Simulation summary

compound, space group, experiment, method, magnetization M [Bohr magnetons per atom]
Fe3Al, Fm-3m, saturation moment per atom 1.3 μB, optB88-vdW, 1.47
F6 K2 Li1 Ni1, No. 225, -, DFT (r2SCAN), 0.00